A neutral W vacancy (V(W)) in tetragonal Pd₆FeW [P4/mmm, No. 123] (32-atom cell) was studied in HSE12s, where its average DOS within approximately ±0.4 eV of the Fermi level equals 0.290 states/eV per atom, its spin polarisation of the electronic states near the Fermi level equals -12.17 %, its net magnetic moment of the simulation cell (spin only) equals 17.91 μ_B and its maximum site-projected spin moment equals 4.127 μ_B.
Within rVV10, C substituting for P (C(P)) (3-fold site) in trigonal AlB₂N₂P [P3m1, No. 156] (12.5% C) (remark: doubtful: the k-mesh, or the interpolation on it, may be too coarse) is found to have an average DOS within approximately ±0.4 eV of the Fermi level of 0.088 states/eV per atom.
tetragonal In₈PdY₂ [P4/mmm, No. 123] was studied in HSE06, where its average DOS within approximately ±0.4 eV of the Fermi level equals 0.311 states/eV per atom.
Within mBEEF, 6R-TaS₂ is found to have an average DOS within approximately ±0.4 eV of the Fermi level of 0.510 states/eV per atom.
Within r2SCAN+rVV10, a neutral B vacancy in CaCo3B2 [P6/mmm] (36-atom cell) is found to have an average DOS within approximately ±0.4 eV of the Fermi level of 0.493 states/eV per atom.
Within r2SCAN+rVV10, a neutral Ir vacancy (next to 7 Hf and 4 Ir) in Hf6Ir5Rh [P-1] (24-atom cell) is found to have an average DOS within approximately ±0.4 eV of the Fermi level of 0.460 states/eV per atom.
cubic Zr₂Hf₆N [Fm3̄m, No. 225] was studied in r2SCAN, where its average DOS within approximately ±0.4 eV of the Fermi level equals 0.994 states/eV per atom.
orthorhombic Ga₃Cu₂Sc₃ [Cmcm, No. 63] was studied in HISS, where its average DOS within approximately ±0.4 eV of the Fermi level equals 0.372 states/eV per atom.
Within optB86b-vdW+U, orthorhombic Al₆ZnMgEu₂ [C222, No. 21] is found to have an average DOS within approximately ±0.4 eV of the Fermi level of 0.283 states/eV per atom, a spin polarisation of the electronic states near the Fermi level of 2.00 % and a maximum site-projected spin moment of 6.727 μ_B.
Fe substituting for Ru (Fe(Ru)) in tetragonal AlRu₄TaTi₂ [P4/mmm, No. 123] (1 in 16) was studied in PBEsol, where its average DOS within approximately ±0.4 eV of the Fermi level equals 0.226 states/eV per atom.
A neutral P interstitial in La2Pd5P2 [P4/mmm] (36-atom cell) was studied in HISS, where its average DOS within approximately ±0.4 eV of the Fermi level equals 0.217 states/eV per atom.
A neutral Mg vacancy (V(Mg)) in monoclinic MgCa₄ [Cc, No. 9] (30-atom cell) was studied in HISS, where its average DOS within approximately ±0.4 eV of the Fermi level equals 0.817 states/eV per atom.
A neutral B self-interstitial (Bᵢ) in trigonal Rh₉La₃B₂Ge [P3̄m1, No. 164] (30-atom cell) was studied in HSE06, where its average DOS within approximately ±0.4 eV of the Fermi level equals 0.199 states/eV per atom.
Nb substituting for Ti (Nb(Ti)) (8-fold site) in hexagonal CuTi₅Sb₃ [P6₃/mcm, No. 193] (1 in 20) was studied in HSE12, where its average DOS within approximately ±0.4 eV of the Fermi level equals 0.394 states/eV per atom.
Within SG4, hexagonal RuBaO₃ [P6₃mc, No. 186] is found to have an average DOS within approximately ±0.4 eV of the Fermi level of 0.576 states/eV per atom.
Cd substituting for Mg (Cd(Mg)) (12-fold site) in hexagonal In₂ZnMg₆ [P6̄2m, No. 189] (1 in 18) was studied in OFR2, where its average DOS within approximately ±0.4 eV of the Fermi level equals 0.389 states/eV per atom.